Simulation summary

crystal, symmetry, system, theory, result
Cs₂CaSnBr₆, No. 14, -, HSEsol, calculated lowest direct bandgap 3.90 eV; calculated SOC-corrected band gap 3.74 eV; ρ 4.07 g/cm^3; energy relative to competing phases 13 meV atom⁻¹
BaHg(CO₃)₂, No. 14, -, DD-r2SCANH with spin-orbit coupling, calculated band gap 6.8 eV
Sr2SeS, R-3m, -, DD-RSH-CAM with spin-orbit coupling, calculated excess of the smallest direct bandgap over the fundamental bandgap at the DD-RSH-CAM level 0.63 eV
LaRu₃B₂, No. 191, compare: mixture, RPBE against the same mixture, RPBE energy relative to the mixture of competing phases 42 meV atom⁻¹